1. MoSiC2 (space group P-4m2, #115): PET-OMat-S (machine-learned potential) (remark: doubtful: the cell and its end members may not have kept one structure) mixing energy relative to SiC and MoC in the F-43m structure 293.7 meV/atom